Task: estimate the transition-state theory on r²SCAN+rVV10 result for bis(ethylcyclopentadienyl)ruthenium adsorbed on bare Ir(111) (1.02 nm² cell) (remark: crowded by its periodic images; the adsorbed molecule has a nearly broken bond).
Answer: Ea(molecular desorption, 250 °C) in the Arrhenius rate law 2.99 eV, log10 of the frequency factor for molecular desorption in s⁻¹ at 250 °C 19.4, log10[k_des,mol (s⁻¹)] at 150 °C -16.2, log10[k_des,mol (s⁻¹)] at 250 °C -9.4, log10[k_des,mol (s⁻¹)] at 350 °C -4.8 and log10[k_des,mol (s⁻¹)] at 450 °C -1.5

Q: What does transition-state theory on ωB97M-V//r²SCAN+rVV10 give for tetrakis(dimethylamido)hafnium adsorbed on a full inhibitor layer of pinacolborane (bound by HBpin + H* → BC6H12O2* + H2; 1.7 per nm²), less one molecule per cell, on non-crystalline Si3N4 with 4.3 surface NH2 and 4.3 surface NH per square nanometer (1.16 nm² periodic slab model) (remark: not checked against measurements; crowded by its periodic images; one patch of a glass that a learned potential made; the slab has a lower form; with estimated vibrations)?
A: The Ea(molecular desorption, 250 °C) in the Arrhenius rate law is 1.49 eV, the log10[k_des,mol (s⁻¹)] at 150 °C is 7.0, the log10[k_des,mol (s⁻¹)] at 250 °C is 10.4 and the log10[k_des,mol (s⁻¹)] at 350 °C is 12.7.

Q: What does transition-state theory on rev-vdW-DF2//r²SCAN+rVV10 give for HfCl4 adsorbed on a full inhibitor layer of butanethiol (bound by BuSH + OH* → C4H9S* + H2O; 3.8 per nm²), less one molecule per cell, on OH-covered m-HfO2(-111) (terminal hydroxyls: 2.3 nm⁻², bridging hydroxyls: 2.3 nm⁻²) (1.31 nm² periodic slab model) (remark: not checked against measurements; with estimated vibrations)?
A: The Ea(molecular desorption, 250 °C) in the Arrhenius rate law is 1.56 eV, the log10[k_des,mol (s⁻¹)] at 150 °C is -0.2, the log10[k_des,mol (s⁻¹)] at 250 °C is 3.4 and the log10[k_des,mol (s⁻¹)] at 350 °C is 5.8.

Q: What does transition-state theory on rev-vdW-DF2//r²SCAN+rVV10 give for MoCl5 adsorbed on a full inhibitor layer of 1,2-ethanedithiol (bound by ethanedithiol → C2H5S2* + ½ H2; 3.4 per nm²), less one molecule per cell, on clean (110) surface of tungsten (1.48 nm² periodic slab model) (remark: not checked against measurements; the inhibitors move aside, over an unknown barrier; with estimated vibrations)?
A: The Ea(molecular desorption, 400 °C) in the Arrhenius rate law is 5.14 eV, the log10[k_des,mol (s⁻¹)] at 250 °C is -30.8, the log10[k_des,mol (s⁻¹)] at 400 °C is -19.8 and the log10[k_des,mol (s⁻¹)] at 550 °C is -12.8.

Q: What does transition-state theory on rev-vdW-DF2//r²SCAN+rVV10 give for tricarbonyl(trimethylenemethane)ruthenium adsorbed on bare Si-Co-Si-terminated CoSi2(111) surface (1.10 nm² periodic slab model) (remark: not checked against measurements; a lower, reacted state exists; includes a rearrangement of the surface; the adsorbed molecule has a nearly broken bond)?
A: The Ea(molecular desorption, 250 °C) in the Arrhenius rate law is 2.44 eV, the log10[k_des,mol (s⁻¹)] at 150 °C is -8.8, the log10[k_des,mol (s⁻¹)] at 250 °C is -3.2, the log10[k_des,mol (s⁻¹)] at 350 °C is 0.6 and the log10[k_des,mol (s⁻¹)] at 450 °C is 3.3.

Q: What does transition-state theory on optB88-vdW//r²SCAN+rVV10 give for Co(CO)3(NO) adsorbed on amorphous SiO2 surface bearing 4.1 OH groups per nm² (1.45 nm² periodic slab model) (remark: not checked against measurements; one patch of a glass that a learned potential made; the slab has a lower form)?
A: The Ea(molecular desorption, 250 °C) in the Arrhenius rate law is 0.75 eV, the log10[k_des,mol (s⁻¹)] at 150 °C is 8.6, the log10[k_des,mol (s⁻¹)] at 250 °C is 10.3, the log10[k_des,mol (s⁻¹)] at 350 °C is 11.5 and the log10[k_des,mol (s⁻¹)] at 450 °C is 12.3.

Task: estimate the transition-state theory on rev-vdW-DF2//r²SCAN+rVV10 result for bis(ethylcyclopentadienyl)ruthenium adsorbed on a full inhibitor layer of pyridine (bound by pyridine → pyridine*; 1.9 per nm²), less one molecule per cell, on model Ru native oxide: disordered RuO2 overlayer on Ru(0001), 3.8 OH per nm² (1.57 nm² periodic slab model) (remark: not checked against measurements; its electronic state is in doubt; one patch of a glass that a learned potential made; with estimated vibrations).
Answer: Ea(molecular desorption, 250 °C) in the Arrhenius rate law 1.12 eV, log10[k_des,mol (s⁻¹)] at 150 °C 4.9, log10[k_des,mol (s⁻¹)] at 250 °C 7.4 and log10[k_des,mol (s⁻¹)] at 350 °C 9.2

Task: estimate the transition-state theory on rev-vdW-DF2//r²SCAN+rVV10 result for bis(ethylcyclopentadienyl)ruthenium adsorbed on a full inhibitor layer of (dimethylamino)trimethylsilane (bound by SiMe3(NMe2) → SiC3H9* + C2H6N*; 1.1 per nm²) on (110) face of molybdenum with a half monolayer of atomic oxygen adsorbed in threefold hollow positions (2×1 periodicity) (1.82 nm² periodic slab model) (remark: not checked against measurements; with estimated vibrations).
Answer: Ea(molecular desorption, 250 °C) in the Arrhenius rate law 0.67 eV, log10[k_des,mol (s⁻¹)] at 150 °C 10.2, log10[k_des,mol (s⁻¹)] at 250 °C 11.7 and log10[k_des,mol (s⁻¹)] at 350 °C 12.8

Task: estimate the transition-state theory on r²SCAN+rVV10 result for MoO2Cl2 adsorbed on a full inhibitor layer of iodoethane (bound by EtI → C2H5* + I*; 1.7 per nm²), less one molecule per cell, on bare TiN(100) (1.78 nm² cell) (remark: not checked against measurements; its electronic state is in doubt; the inhibitors move aside, over an unknown barrier; with estimated vibrations).
Answer: Ea(molecular desorption, 400 °C) in the Arrhenius rate law 4.45 eV, log10 of the frequency factor for molecular desorption in s⁻¹ at 400 °C 19.1, log10[k_des,mol (s⁻¹)] at 250 °C -23.8, log10[k_des,mol (s⁻¹)] at 400 °C -14.2 and log10[k_des,mol (s⁻¹)] at 550 °C -8.2

Q: What does transition-state theory on r²SCAN+rVV10 give for MoCl5 adsorbed on clean (10-10) surface of ruthenium (0.92 nm² periodic slab model) (remark: r2SCAN+rVV10's magnetism here may be an artefact)?
A: The Ea(molecular desorption, 250 °C) in the Arrhenius rate law is 7.24 eV, the log10 of the frequency factor for molecular desorption in s⁻¹ at 250 °C is 19.1, the log10[k_des,mol (s⁻¹)] at 150 °C is -67.3, the log10[k_des,mol (s⁻¹)] at 250 °C is -50.7, the log10[k_des,mol (s⁻¹)] at 350 °C is -39.5 and the log10[k_des,mol (s⁻¹)] at 450 °C is -31.5.

Task: estimate the transition-state theory on HSE06-D3(BJ)//r²SCAN+rVV10 result for TiCl4 adsorbed on a full inhibitor layer of acetylacetone (enol) (bound by Hacac + OH* → C5H7O2* + H2O; 2.0 per nm²) on amorphous TiO2 surface bearing 4.1 OH groups per nm² (1.46 nm² periodic slab model) (remark: not checked against measurements; one patch of a glass that a learned potential made; with estimated vibrations).
Answer: Ea(molecular desorption, 250 °C) in the Arrhenius rate law 1.44 eV, log10[k_des,mol (s⁻¹)] at 150 °C 0.4, log10[k_des,mol (s⁻¹)] at 250 °C 3.7 and log10[k_des,mol (s⁻¹)] at 350 °C 5.9

Q: What does transition-state theory on optB88-vdW//r²SCAN+rVV10 give for (cyclopentadienyl)tris(dimethylamido)hafnium adsorbed on 4H-SiC(0001), with one OH on each top Si atom (0.98 nm² cell) (remark: not checked against measurements; on the hexagonally stacked one of this polytype's two terraces)?
A: The Ea(molecular desorption, 250 °C) in the Arrhenius rate law is 0.86 eV, the log10[k_des,mol (s⁻¹)] at 150 °C is 8.8, the log10[k_des,mol (s⁻¹)] at 250 °C is 10.8, the log10[k_des,mol (s⁻¹)] at 350 °C is 12.1 and the log10[k_des,mol (s⁻¹)] at 450 °C is 13.1.

Q: What does transition-state theory on optB88-vdW//r²SCAN+rVV10 give for bis(ethylbenzene)molybdenum adsorbed on bare cubic TaN(100), distorted (1.54 nm² cell) (remark: not checked against measurements; a structure isn't fully relaxed; its electronic state is in doubt; the adsorbed molecule has a nearly broken bond; the ideal slab's distortion is peculiar to this cell)?
A: The Ea(molecular desorption, 250 °C) in the Arrhenius rate law is 1.44 eV, the log10[k_des,mol (s⁻¹)] at 150 °C is 2.0, the log10[k_des,mol (s⁻¹)] at 250 °C is 5.3, the log10[k_des,mol (s⁻¹)] at 350 °C is 7.5 and the log10[k_des,mol (s⁻¹)] at 450 °C is 9.0.

Q: What does transition-state theory on r²SCAN+rVV10 give for H2 adsorbed on Cu2O(100) with 5.6 bridging OH per nm² (a model of copper's native oxide), carrying the product of O-H* + Ru(acac)2(CO)2 → O-Ru(acac)(CO)2* + Hacac (1.43 nm² cell) (remark: not checked against measurements; the precursor's own reaction is doubtful; the reference surface relaxed to a lower form)?
A: The Ea(molecular desorption, 250 °C) in the Arrhenius rate law is 0.32 eV, the log10 of the frequency factor for molecular desorption in s⁻¹ at 250 °C is 15.5, the log10[k_des,mol (s⁻¹)] at 150 °C is 11.6, the log10[k_des,mol (s⁻¹)] at 250 °C is 12.4 and the log10[k_des,mol (s⁻¹)] at 350 °C is 12.9.

Q: What does transition-state theory on optB88-vdW//r²SCAN+rVV10 give for bis(cyclopentadienyl)ruthenium adsorbed on amorphous InGaZnO4 with 6.9 OH per nm² (1.16 nm² cell) (remark: not checked against measurements; one patch of a glass that a learned potential made; the slab has a lower form)?
A: The Ea(molecular desorption, 250 °C) in the Arrhenius rate law is 0.95 eV, the log10[k_des,mol (s⁻¹)] at 150 °C is 5.2, the log10[k_des,mol (s⁻¹)] at 250 °C is 7.4, the log10[k_des,mol (s⁻¹)] at 350 °C is 8.8 and the log10[k_des,mol (s⁻¹)] at 450 °C is 9.9.

Q: What does transition-state theory on optB88-vdW//r²SCAN+rVV10 give for H2 adsorbed on AlN(0001), with NH2 on three in four of the top Al atoms and NH3 on the rest, carrying the product of N-H* + Mo(NMe2)4 → N-Mo(NMe2)3* + HNMe2 (1.00 nm² periodic slab model) (remark: not checked against measurements; its electronic state is in doubt; the polar slab has an unscreened field; the precursor's own reaction is doubtful; the reference surface relaxed to a lower form)?
A: The Ea(molecular desorption, 250 °C) in the Arrhenius rate law is 0.04 eV, the log10[k_des,mol (s⁻¹)] at 150 °C is 11.9, the log10[k_des,mol (s⁻¹)] at 250 °C is 12.0, the log10[k_des,mol (s⁻¹)] at 350 °C is 12.1 and the log10[k_des,mol (s⁻¹)] at 450 °C is 12.1.

Task: estimate the transition-state theory on HSE06-D3(BJ)//r²SCAN+rVV10 result for tetrakis(dimethylamido)hafnium adsorbed on a full inhibitor layer of butylphosphonic acid (bound by BuPO3H2 + OH* → PC4H10O3* + H2O; 3.4 per nm²) on amorphous MoO3 with 4.1 OH per nm² (a model of molybdenum's native oxide) (1.46 nm² cell) (remark: not checked against measurements; its electronic state is in doubt; one patch of a glass that a learned potential made; with estimated vibrations).
Answer: Ea(molecular desorption, 250 °C) in the Arrhenius rate law 1.02 eV, log10[k_des,mol (s⁻¹)] at 150 °C 8.3, log10[k_des,mol (s⁻¹)] at 250 °C 10.6 and log10[k_des,mol (s⁻¹)] at 350 °C 12.2

Q: What does transition-state theory on HSE06-D3(BJ)//r²SCAN+rVV10 give for H2 adsorbed on hydroxylated monoclinic ZrO2(-111), with 4.5 bridging OH per nm², carrying the product of O-H* + RuCpEt(CO)2 → O-RuEt(CO)2* + CpH (1.33 nm² cell) (remark: not checked against measurements; the reference surface relaxed to a lower form)?
A: The Ea(molecular desorption, 250 °C) in the Arrhenius rate law is 0.02 eV, the log10[k_des,mol (s⁻¹)] at 150 °C is 12.4, the log10[k_des,mol (s⁻¹)] at 250 °C is 12.4, the log10[k_des,mol (s⁻¹)] at 350 °C is 12.4 and the log10[k_des,mol (s⁻¹)] at 450 °C is 12.4.

Task: estimate the transition-state theory on optB88-vdW//r²SCAN+rVV10 result for H2O adsorbed on a full inhibitor layer of isopropanol (bound by iPrOH → C3H7O* + ½ H2; 3.4 per nm²) on clean (111) surface of copper (1.48 nm² periodic slab model) (remark: r2SCAN+rVV10 missed its lab check on layers' densities and losses).
Answer: Ea(molecular desorption, 250 °C) in the Arrhenius rate law 0.25 eV, log10[k_des,mol (s⁻¹)] at 150 °C 11.1, log10[k_des,mol (s⁻¹)] at 250 °C 11.7, log10[k_des,mol (s⁻¹)] at 350 °C 12.0 and log10[k_des,mol (s⁻¹)] at 450 °C 12.3

Q: What does transition-state theory on rev-vdW-DF2//r²SCAN+rVV10 give for tetrakis(dimethylamido)hafnium adsorbed on a full inhibitor layer of 3-hexyne (bound by hexyne + H* → C6H11*; 2.8 per nm²), less one molecule per cell, on native cobalt oxide, modelled as wurtzite CoO(0001) with 5.7 bridging OH/nm² (1.40 nm² periodic slab model) (remark: not checked against measurements; it binds more strongly between the inhibitors; rates may be too high at low temperature; this method nearly closes the oxide's gap; with estimated vibrations)?
A: The Ea(molecular desorption, 250 °C) in the Arrhenius rate law is 0.67 eV, the log10[k_des,mol (s⁻¹)] at 150 °C is 11.0 and the log10[k_des,mol (s⁻¹)] at 250 °C is 12.6.

Task: estimate the transition-state theory on r²SCAN+rVV10 result for (cyclopentadienyl)indium adsorbed on a full inhibitor layer of aniline (bound by aniline + OH* → C6H6N* + H2O; 4.5 per nm²), less one molecule per cell, on amorphous Al2O3 surface bearing 7.2 OH groups per nm² (1.11 nm² periodic slab model) (remark: not checked against measurements; one patch of a glass that a learned potential made; the slab has a lower form; with estimated vibrations).
Answer: Ea(molecular desorption, 250 °C) in the Arrhenius rate law 0.34 eV, log10 of the frequency factor for molecular desorption in s⁻¹ at 250 °C 16.1, log10[k_des,mol (s⁻¹)] at 150 °C 12.0 and log10[k_des,mol (s⁻¹)] at 250 °C 12.8

Task: estimate the transition-state theory on r²SCAN+rVV10 result for HfCl4 adsorbed on a full inhibitor layer of aniline (bound by aniline → C6H6N* + ½ H2; 3.0 per nm²) on clean (111) surface of rhodium (0.99 nm² periodic slab model) (remark: not checked against measurements; r2SCAN+rVV10's magnetism here may be an artefact; with estimated vibrations).
Answer: Ea(molecular desorption, 250 °C) in the Arrhenius rate law 1.00 eV, log10 of the frequency factor for molecular desorption in s⁻¹ at 250 °C 17.5, log10[k_des,mol (s⁻¹)] at 150 °C 5.6, log10[k_des,mol (s⁻¹)] at 250 °C 7.9 and log10[k_des,mol (s⁻¹)] at 350 °C 9.4

Q: What does transition-state theory on HSE06-D3(BJ)//r²SCAN+rVV10 give for MoCl5 adsorbed on a full inhibitor layer of trimethoxy(propyl)silane (bound by Si(nPr)(OMe)3 + H* → SiC5H13O2* + CH4O; 1.6 per nm²) on amorphous Ta2O5 surface bearing 4.7 OH groups per nm² (1.27 nm² periodic slab model) (remark: not checked against measurements; one patch of a glass that a learned potential made; the slab has a lower form; with estimated vibrations)?
A: The Ea(molecular desorption, 400 °C) in the Arrhenius rate law is 1.27 eV, the log10[k_des,mol (s⁻¹)] at 250 °C is 5.4, the log10[k_des,mol (s⁻¹)] at 400 °C is 8.1 and the log10[k_des,mol (s⁻¹)] at 550 °C is 9.8.

Task: estimate the transition-state theory on r²SCAN+rVV10 result for tetrakis(dimethylamido)hafnium adsorbed on OH-terminated hexagonal La2O3(0001) at a coverage of 10.0 OH nm⁻² (1.20 nm² periodic slab model) (remark: not checked against measurements; includes a rearrangement of the surface; the slab has a lower form; the surface has many forms, and lower ones may exist).
Answer: Ea(molecular desorption, 250 °C) in the Arrhenius rate law 1.94 eV, log10 of the frequency factor for molecular desorption in s⁻¹ at 250 °C 24.8, log10[k_des,mol (s⁻¹)] at 150 °C 1.8, log10[k_des,mol (s⁻¹)] at 250 °C 6.2, log10[k_des,mol (s⁻¹)] at 350 °C 9.2 and log10[k_des,mol (s⁻¹)] at 450 °C 11.3